DFT results

## the aqueous cleavage of the Si-N bond of Si(NH2)2F-NH2 (a cluster model of silicon nitride) by water, 3 further explicit waters, in pure water, associative path
r²SCAN-D4/SMD//B3LYP-D4 results
remark: this method missed its lab check; the change with temperature is unreliable; ωB97M-V's Si-N barriers are far below those from measured etch rates
log10 of the pseudo-first-order Eyring rate constant per bond in s⁻¹ at 80 °C in pure water: 5.0
log10 of the pseudo-first-order Eyring rate constant per bond in s⁻¹ at 160 °C in pure water: 4.5

## wurtzite-type GaN with scandium on 50% of the cation sites, segregated to every second (0001) plane, no external stress, supercell composition Ga24Sc24N48, one polar domain
LDA results
remark: the same calculation in r2SCAN+rVV10 missed its lab check
piezoelectric coefficient d33: 17.4 pm/V
piezoelectric coefficient d31: -6.6 pm/V
piezoelectric coefficient d15: -5.7 pm/V
clamped-film piezoelectric coefficient d33,f along c: 8.83 pm/V

## Ag substituting for Ni at the Σ3 (112)[1-10] symmetric tilt grain boundary in CsCl-type NiAl, boundary loaded with 1.24 solute atoms per nm²
GGA-PBEsol results
remark: not checked against measurements
E_seg at the most stable site vs. the same site type in bulk NiAl (negative if bound): -0.32 eV

## clean Ru(0001) surface, C atom (in C10H24N3W; bonded to 3 H and N; one of 2 alike) of reacted W(NtBu)2(NMe2)2 (split into C10H24N3W (on Ru) and C2H6N (on Ru)), at a coverage of 0.63/nm²
r²SCAN ΔSCF on r²SCAN+rVV10 geometries results
remark: its lab check passed, but had no case like this; other products may be lower
binding energy E_b of the carbon 1s level with respect to the Fermi energy after calibration to one experimental line: 285.49 eV

## H_i near the a-HfO2/1L-WSe2 interface, 0.3 Å into the monolayer WSe2 from interface 1, bonded to 1 O at charge +1, bonded to 1 Hf at charge -1
r²SCAN+rVV10 results
remark: one site in one model; shallow levels aren't counted; its depth differs with its charge
lowest-energy charge state when the Fermi level lies at the monolayer WSe2 valence-band edge: 1 e
most stable charge state for E_F at the CBM of single-layer WSe2: -1 e

## aqueous reaction Si(NH2)2NH(SiH2NH)2 (ring cluster model of silicon nitride) + OH⁻ with Si–N cleavage at Si(NH2)2-NH, explicit solvation by 3 further H2O, 1 mol dm⁻³ etchant, by an associative mechanism
LC-ωPBE-D3(BJ)/SMD//B3LYP-D4 results
remark: this method missed its lab check; in ωB97M-V/SMD it lies below a neighboring minimum, so is no barrier from that side
Gibbs free energy of TS3 (H transfer) relative to the separated reactants at 25 °C: 60.9 kJ mol⁻¹

## W2C (tungsten hemicarbide) in P-31m, silicon-on-tungsten substitution (Si_W)
r²SCAN results
Si Bader charge: 1.52 e
μ(Si): 0.0 Bohr magnetons
defect relaxation volume: -2.5 Å³
nearest Si–C separation: 1.99 angstrom
nearest Si–W separation: 2.51 angstrom

## an O vacancy in amorphous In-Ga-Zn oxide (In:Ga:Zn = 2:1:3)
HSE06 results
remark: a learned potential made the glass; not checked against measurements
std. dev. over sites of the lowest single-hop barrier for the vacancy to move, charge +2: 0.27 eV

## alpha-quartz silicon(IV) oxide, pair made of a fluorine interstitial and a hydrogen interstitial (F_i–H_i), charge +1, spin 1/2, about C1 symmetry, nucleus: Si with 4 O at 1.60 to 1.81 Å and 1 F at 1.63 Å, 1.81 Å from the atom with the most spin
PBEsol on HSE06 geometries results
remark: HSE06, which gave the structure, may spread the hole too far
atomic spin population (Voronoi partitioning): -0.007 electrons

## TiN (titanium(III) nitride) in Fm-3m, free-standing (111) nanofilm (thickness 1.83 nm), 15 atomic planes thick, titanium outermost on each side
r²SCAN results
remark: magnetic here, unlike the bulk, perhaps spuriously
g(E_F), electronic density of states per atom at the Fermi level: 0.399 states/(eV atom)

## amorphous indium-zinc oxide (1:1 In:Zn), O atom (neighbours Zn at 1.85 Å (which has 4 O), In at 2.13 Å (6 O), In at 2.19 Å (6 O); 3.82 Å from the defect) at an O vacancy (charge 0; the missing O was bonded to 4 In; nearest metals In at 1.7 Å, In at 2.2 Å, In at 2.3 Å, In at 2.6 Å and Zn at 3.1 Å)
HSE06 on r²SCAN geometries results
remark: such values missed their lab check; a learned potential made the glass; includes a lasting rearrangement of the glass
¹⁷O NMR quadrupolar coupling parameter C_Q: 2.51 MHz
asymmetry η_Q of the quadrupole coupling tensor: 0.45

## transition structure for formation of AlH(C2H5)2 and CH3CH2SiH2SiH3 via gas-phase ligand exchange of Al(C2H5)3 with Si2H6, on the singlet surface
ωB97X-D3(BJ) results
imaginary frequency ν‡ (absolute value): 317 cm^-1
bond length d_Al–Si of the additional bond between the two reacting species: 2.59 angstrom
Mayer bond index of the additional Al–Si bond joining the two reactants: 0.28
total Hirshfeld charge of the reactant 1 fragment: 0.06 e